{"compound": "magnesium cadmium zinc oxide (MgCdZnO3)", "space_group": "P3m1", "system": "-1% biaxial strain in the (11-20) plane", "method": "GGA-PBEsol", "electron effective mass [electron masses]": 0.20}
{"compound": "Ag3In4", "space_group": "I4/mmm", "system": "+0.75% uniaxial strain along [001]", "method": "r²SCAN", "mean transverse strain [%]": -0.343}